Simulation summary

crystal, space group, system, theory, surface energy [J/m2]
tetragonal Cu2As, P4/nmm, "(100)-oriented surface, Cu2As-terminated, with Cu2As beneath", DFT-r2SCAN, 0.9
triclinic Ba8Al10O5(BO3)12, P-1, "(001)-oriented surface, terminated by 2 Ba, with O6B beneath", DFT-r2SCAN, 0.6